3R-WS2 (No. 160), -3.6% biaxial strain parallel to (0001), zero out-of-plane strain by PET-OMAD-S+D3(BJ) (machine-learned potential) -> energy difference ΔE with respect to the unstrained lattice 49.20 meV atom⁻¹, half-trace of the in-plane stress tensor (compression negative) -14.29 GPa
SnSiO4 (No. 7), (001) plane strained biaxially by +4.5% by PET-OMAD-S (machine-learned potential) -> energy difference ΔE with respect to the unstrained lattice 6.367 meV atom⁻¹, half-trace of the in-plane stress tensor (compression negative) 1.371 GPa
anhydrite II (CaSO4), +1.6% [100] uniaxial strain by MACE-MPA-0 (machine-learned potential) -> energy difference ΔE with respect to the unstrained lattice 0.912 meV atom⁻¹, uniaxial stress σ (positive in tension) 1.338 GPa
CuGaSiO4 (No. 9), (001) plane strained biaxially by +1% by DFT-r2SCAN -> energy difference ΔE with respect to the unstrained lattice 1.253 meV atom⁻¹, half-trace of the in-plane stress tensor (compression negative) 1.748 GPa
HfZr2TiSi4 (No. 6), (001) plane strained biaxially by -3% by DFT-PBE -> energy difference ΔE with respect to the unstrained lattice 31.97 meV atom⁻¹, half-trace of the in-plane stress tensor (compression negative) -10.54 GPa
Pb3SnSe4 (No. 123), +2.4% [110] uniaxial strain by GFN1-xTB (tight binding) -> energy difference ΔE with respect to the unstrained lattice 12.22 meV atom⁻¹, uniaxial stress σ (positive in tension) 6.263 GPa
wurtzite MgO, +2% biaxial strain parallel to (10-10), zero out-of-plane strain by PET-OMAD-S (machine-learned potential) -> energy difference ΔE with respect to the unstrained lattice 7.111 meV atom⁻¹, half-trace of the in-plane stress tensor (compression negative) 4.604 GPa
WRuIr2O8 (No. 65), -3% biaxial strain parallel to (100), zero out-of-plane strain by MACE-MPA-0 (machine-learned potential) -> energy difference ΔE with respect to the unstrained lattice 41.62 meV atom⁻¹, half-trace of the in-plane stress tensor (compression negative) -21.45 GPa
BaPbZr2O6 (P4/mmm), -1.6% uniaxial strain along [001] by DFT-PBEsol -> energy difference ΔE with respect to the unstrained lattice 3.580 meV atom⁻¹, uniaxial stress σ (positive in tension) -4.991 GPa
rock salt LaP (No. 225), +2.4% [110]/[001] shear strain by DFT-PBEsol -> energy difference ΔE with respect to the unstrained lattice 1.545 meV atom⁻¹, stress in shear 0.778 GPa
B6P (No. 166), (10-10) plane strained biaxially by +1% by DFT-PBEsol -> energy difference ΔE with respect to the unstrained lattice 2.575 meV atom⁻¹, half-trace of the in-plane stress tensor (compression negative) 4.719 GPa
PbZnSe2 (No. 166), -3.6% biaxial strain parallel to (0001), zero out-of-plane strain by DFT-PBEsol -> energy difference ΔE with respect to the unstrained lattice 28.84 meV atom⁻¹, half-trace of the in-plane stress tensor (compression negative) -6.016 GPa
cubic Y2O3, (001) plane strained biaxially by +1.2% by DFT-r2SCAN -> energy difference ΔE with respect to the unstrained lattice 2.713 meV atom⁻¹, half-trace of the in-plane stress tensor (compression negative) 2.578 GPa
SiSn (R3m), -1.5% biaxial strain in the (0001) plane, other dimensions held by PET-OMat-S (machine-learned potential) -> energy difference ΔE with respect to the unstrained lattice 4.810 meV atom⁻¹, half-trace of the in-plane stress tensor (compression negative) -1.913 GPa
PdNi7Ge7Si (Pm), +1.6% biaxial strain in the (001) plane by SevenNet-l3i5 (machine-learned potential) -> energy difference ΔE with respect to the unstrained lattice 2.688 meV atom⁻¹, half-trace of the in-plane stress tensor (compression negative) 1.946 GPa
AuGaGeSe4 (No. 82), +4.5% [001]/[100] shear strain by DFT-PBE -> energy difference ΔE with respect to the unstrained lattice 3.856 meV atom⁻¹, stress in shear 1.064 GPa
Cr3Fe3Ni2C2 (No. 115), +1.6% [110] uniaxial strain by PET-OMat-S (machine-learned potential) -> energy difference ΔE with respect to the unstrained lattice 1.687 meV atom⁻¹, uniaxial stress σ (positive in tension) 3.093 GPa
InAl5N5Sb (No. 156), (0001) plane strained biaxially by +1% by MACE-MPA-0 (machine-learned potential) -> energy difference ΔE with respect to the unstrained lattice 1.914 meV atom⁻¹, half-trace of the in-plane stress tensor (compression negative) 2.175 GPa
In2NSb (No. 8), -2.4% [100] uniaxial strain by DFT-PBE -> energy difference ΔE with respect to the unstrained lattice 3.657 meV atom⁻¹, uniaxial stress σ (positive in tension) -1.927 GPa
IrCoSi2 (No. 4), (001) plane strained biaxially by +3.6% by DFT-PBEsol -> energy difference ΔE with respect to the unstrained lattice 28.62 meV atom⁻¹, half-trace of the in-plane stress tensor (compression negative) 10.26 GPa
Sn4S3Se, isolated sheet, ε_biax = +0.75% in plane by MACE-MPA-0 (machine-learned potential) -> energy difference ΔE with respect to the unstrained lattice 0.735 meV atom⁻¹, mean in-plane 2D stress (positive = tensile) 0.679 N/m
Pd, ε = +1% along [111], all other strain components zero by MEAM (force field) -> energy difference ΔE with respect to the unstrained lattice 1.287 meV atom⁻¹, uniaxial stress σ (positive in tension) 2.757 GPa
HfZr5N6 (Cm), -1.6% biaxial strain in the (001) plane by PET-MAD-S 1.6 (machine-learned potential) -> energy difference ΔE with respect to the unstrained lattice 10.39 meV atom⁻¹, half-trace of the in-plane stress tensor (compression negative) -8.906 GPa
Cu3TeS3Cl (No. 160), (11-20) plane strained biaxially by +1% by DFT-r2SCAN -> energy difference ΔE with respect to the unstrained lattice 1.355 meV atom⁻¹, half-trace of the in-plane stress tensor (compression negative) 1.070 GPa
24R-SiC, +0.75% [11-20] uniaxial strain by Vashishta (force field) -> energy difference ΔE with respect to the unstrained lattice 0.597 meV atom⁻¹, uniaxial stress σ (positive in tension) 2.459 GPa
Ga6AsSb5 (No. 8), (001) plane strained biaxially by -0.5% by DFT-PBEsol -> energy difference ΔE with respect to the unstrained lattice 0.580 meV atom⁻¹, half-trace of the in-plane stress tensor (compression negative) -0.588 GPa
MgPd3 (Cmmm), -2.4% uniaxial strain along [001] by DFT-PBE (remark: doubtful) -> energy difference ΔE with respect to the unstrained lattice 2.362 meV atom⁻¹
SrCaGa2H2F8 (No. 139), (100) plane strained biaxially by +1% by PET-OMat-S (machine-learned potential) -> energy difference ΔE with respect to the unstrained lattice 1.235 meV atom⁻¹, half-trace of the in-plane stress tensor (compression negative) 1.355 GPa
BaSrTi2O6 (No. 225), +1.5% biaxial strain parallel to (001), zero out-of-plane strain by DFT-r2SCAN -> energy difference ΔE with respect to the unstrained lattice 6.771 meV atom⁻¹, half-trace of the in-plane stress tensor (compression negative) 6.057 GPa
PbTiO3 (No. 38), -3% biaxial strain parallel to (100), zero out-of-plane strain by DFT-PBE -> energy difference ΔE with respect to the unstrained lattice 14.79 meV atom⁻¹, half-trace of the in-plane stress tensor (compression negative) -6.675 GPa
Sb2WO6 (Aea2), -1% biaxial strain in the (010) plane by PET-OMat-S (machine-learned potential) (remark: doubtful: it relaxed to a cell whose proportions differ from the given one's by over 8%) -> energy difference ΔE with respect to the unstrained lattice 1.489 meV atom⁻¹, half-trace of the in-plane stress tensor (compression negative) -1.718 GPa
MnFe2Co8Ni (No. 35), (001) plane strained biaxially by -2.4% by MEAM (force field) -> energy difference ΔE with respect to the unstrained lattice 10.12 meV atom⁻¹, half-trace of the in-plane stress tensor (compression negative) -6.225 GPa